Computed values

[r²SCAN] ScTa12As8S8 (R3m): modulus of rigidity = 70 GPa, tensile modulus = 173 GPa
[r2SCAN+rVV10] Ru9Zn6GeSb8 (Fm-3m): modulus of rigidity = 81 GPa, tensile modulus = 207 GPa
[r²SCAN] GdTiNbO6 (gadolinium titanium niobate) (Pnc2): modulus of rigidity = 77 GPa, tensile modulus = 200 GPa
[r²SCAN] Al2Si34C35O (Amm2): modulus of rigidity = 193 GPa, tensile modulus = 449 GPa
[r2SCAN+rVV10] half-Heusler MgNiSb: modulus of rigidity = 50 GPa, tensile modulus = 129 GPa
[r²SCAN] SrRu3O6 (C2/m): modulus of rigidity = 35 GPa, tensile modulus = 93 GPa
[r²SCAN] AcGe3 (R-3m): modulus of rigidity = 31 GPa, tensile modulus = 79 GPa
[r²SCAN] Ba4Pt3CuAlSi3 (R3): modulus of rigidity = 28 GPa, tensile modulus = 73 GPa
[r²SCAN] Fe7AlB6 (P-1): modulus of rigidity = 161 GPa, tensile modulus = 391 GPa
[r2SCAN+U+rVV10] orthorhombic copper metagermanate: modulus of rigidity = 35 GPa, tensile modulus = 89 GPa
[r²SCAN] AgPd3Hf4Ti8S24 (P-31m): modulus of rigidity = 28 GPa, tensile modulus = 74 GPa
[r2SCAN+rVV10] Li2ThI6 (P321): modulus of rigidity = 9 GPa, tensile modulus = 24 GPa
[r2SCAN+U] Na2CoSiO4 (Pc): modulus of rigidity = 31 GPa, tensile modulus = 82 GPa
[PBEsol] KTi6N8 (P21/m): modulus of rigidity = 49 GPa, tensile modulus = 131 GPa
[r2SCAN+rVV10] K2PbSnBr2Cl4 (P21/m): modulus of rigidity = 11 GPa, tensile modulus = 28 GPa
[r2SCAN+rVV10] BiPtTe (P213): modulus of rigidity = 39 GPa, tensile modulus = 103 GPa
[r²SCAN] NaCa12Sn4SbTe18 (Cm): modulus of rigidity = 23 GPa, tensile modulus = 58 GPa
[r²SCAN] SrNdScGeO6 (Pc): modulus of rigidity = 96 GPa, tensile modulus = 244 GPa
[PBEsol] ordered Ba1.5Sr0.5Ge (P21/m): modulus of rigidity = 14 GPa, tensile modulus = 36 GPa
[r2SCAN+rVV10] In2Se5 (C2/c): modulus of rigidity = 10 GPa, tensile modulus = 26 GPa
[r²SCAN] K2Mo2O7 (dipotassium dimolybdate) (P-1): modulus of rigidity = 16 GPa, tensile modulus = 40 GPa
[r²SCAN] MnNiAl2 (P4/mmm): modulus of rigidity = 77 GPa, tensile modulus = 188 GPa
[r²SCAN] Na9Ag3BiNb3O16 (R3m): modulus of rigidity = 32 GPa, tensile modulus = 84 GPa
[PBEsol] HfNb4C5 (I4/mmm): modulus of rigidity = 214 GPa, tensile modulus = 520 GPa
[PBEsol] Ti4Ag2Au3C3 (P63/mmc): modulus of rigidity = 73 GPa, tensile modulus = 191 GPa
[r2SCAN+U] PdTi11O24 (P2): modulus of rigidity = 99 GPa, tensile modulus = 259 GPa
[r²SCAN] Zr6Pd16Si7 (Fm-3m): modulus of rigidity = 57 GPa, tensile modulus = 155 GPa
[r2SCAN+rVV10] Cs2TlBr5 (Pnma): modulus of rigidity = 6 GPa, tensile modulus = 16 GPa
[r²SCAN] Gd5Rh11 (F-43m): modulus of rigidity = 63 GPa, tensile modulus = 167 GPa
[r²SCAN] Ti2Ga5Ge (Cmmm): modulus of rigidity = 83 GPa, tensile modulus = 200 GPa
[r²SCAN] Ag3Ga2Te5 (C2): modulus of rigidity = 10 GPa, tensile modulus = 27 GPa
[r²SCAN] RbSc3Th2Se6 (P-3m1): modulus of rigidity = 37 GPa, tensile modulus = 94 GPa